compound  space group  theory  remark  result
Ag₂SiSe₃  Cc, #9  DFT (r2SCAN)  signs depend on the cell's orientation  second-harmonic coefficient (d11) -33.9 pm/V; second-harmonic coefficient (d12) 23.8 pm/V; second-harmonic coefficient (d32) -15.8 pm/V; second-harmonic coefficient (d13) 12.4 pm/V; second-harmonic coefficient (d31) 8.03 pm/V; second-harmonic coefficient (d33) -5.78 pm/V
AgHg2BS4  Pmn21  DFT (r2SCAN)  signs depend on the cell's orientation  second-harmonic coefficient (d33) -62.8 pm/V; second-harmonic coefficient (d32) 22.8 pm/V; second-harmonic coefficient (d31) 20.5 pm/V
BiAsN  Cm  DFT (r2SCAN)  signs depend on the cell's orientation  second-harmonic coefficient (d11) 262 pm/V; second-harmonic coefficient (d12) -261 pm/V; second-harmonic coefficient (d13) 18.7 pm/V; second-harmonic coefficient (d32) 5.62 pm/V; second-harmonic coefficient (d33) -3.70 pm/V; second-harmonic coefficient (d31) -0.99 pm/V
KZn₂(BO₃)Br₂  R32, #155  DFT (r2SCAN)  signs depend on the cell's orientation  second-harmonic coefficient (d11) -0.64 pm/V
Ca8N4Se  F-43m  DFT (r2SCAN)  signs depend on the cell's orientation  second-harmonic coefficient (d14) -38.3 pm/V
Ba₂InAsS₅  Cmc2₁, #36  DFT (r2SCAN)  signs depend on the cell's orientation  second-harmonic coefficient (d31) 8.08 pm/V; second-harmonic coefficient (d32) 3.65 pm/V; second-harmonic coefficient (d33) 3.22 pm/V
La₂GeWO₈  I4̄, #82  DFT (r2SCAN)  signs depend on the cell's orientation  second-harmonic coefficient (d14) 3.12 pm/V; second-harmonic coefficient (d31) 0.27 pm/V
AgBiCr₄O₁₄  I4, #79  DFT (r2SCAN)  signs depend on the cell's orientation  second-harmonic coefficient (d33) -10.2 pm/V; second-harmonic coefficient (d31) -2.24 pm/V